Simulation summary

[r2SCAN+D3(BJ)] Be4Se3O (space group No. 38): computed Eg^dir = 1.434 eV
[N12] MgAlGaSnAs4 (space group I-4): cell volume per atom = 24.6 Å³/atom
[DFT-LDA] WNi3In2 (space group No. 123): cell volume per atom = 13.8 Å³/atom
[DFT-LDA] TaAgAl2 (space group No. 123): computed electronic band gap = 0.00 eV
[HSE] MgCd3SeTe3 (space group Pm), on the lattice of MgCd3STe3: computed electronic band gap = 1.57 eV
[DFT-LDA] TiAgAl2 (space group No. 187): bulk modulus K = 124 GPa
[GGA-PBEsol] RuPtGa2 (space group No. 123): heat of formation = -0.51 eV per atom
[GGA-PBEsol] Ag3TiF7 (space group No. 160), -2% uniaxial strain along [11-20]: energy difference ΔE with respect to the unstrained lattice = 0.494 meV atom⁻¹, axial stress under uniaxial loading (tensile positive) = -0.609 GPa